the reaction cyclo[CH2CHCHCHCHCH]* → C6H6* + H* on Si-terminated C49-TiSi2(021) (axes a < c < b) by rev-vdW-DF2 -> C-H distance in the transition state (breaking bond) 1.27 Å, magnitude of the transition state's imaginary frequency (rigid slab) 235 cm-1, net Bader charge on the adsorbate in the transition state 0.04 e, zero-point correction to the forward barrier -0.12 eV
decomposition HCO* → CO* + H* over Ni-terminated δ-Ni2Si(100), indexed with b < a < c by rev-vdW-DF2 (remark: not checked against measurements) -> reaction energy (each species adsorbed separately) -0.77 eV